Task: estimate the GW (G₀W₀@r2SCAN) result for Cd₅S₄Te (P3m1, trigonal).
Answer: computed minimum direct energy gap 0.639 eV
Experimentally, CdS0.8Te0.2 (alloy, wurtzite, P63mc) has an optical gap of 2.0 eV (film, direct allowed transition, optical transmission).

Task: estimate the DFT (r2SCAN) result for CuZnPt₂Ba₄Sb₄ (Imm2, orthorhombic) (-2% uniaxial strain along [001]).
Answer: volume 29.8 Å³/atom

Q: What does MACE-MPA-0 (machine-learned potential) give for LuCo2Ge2 (I4/mmm) (-3% uniaxial strain along [001])?
A: The volume is 15.4 Å³/atom.

Q: What does PBEsol+DMFT give for 1T-VSe₂ (+1% uniaxial strain along [0001])?
A: The highest long-lived on-site d-electron moment in the paramagnetic (PM) phase is 0.623 Bohr magnetons, the max. instantaneous d moment is 1.929 Bohr magnetons and the quasiparticle mass enhancement factor m*/mb is 1.612.

Q: What does vdW-DF give for ZnV₅ (Cmmm, orthorhombic)?
A: The computed bandgap energy is 0.00 eV.

Task: estimate the DFT (r2SCAN) result for NiRhSi₄ (R3̄m, rhombohedral).
Answer: incompressibility 171 GPa

Task: estimate the PET-OMAD-S (machine-learned potential) result for Zn₂Au₂YMg (P3̄m1, trigonal).
Answer: volume 18.4 Å³/atom

Q: What does PET-OMat-S (machine-learned potential) give for Ga₅RhSc (P4/mmm, tetragonal)?
A: The lowest zone-center optical phonon frequency (negative if imaginary) is 86.68 1/cm.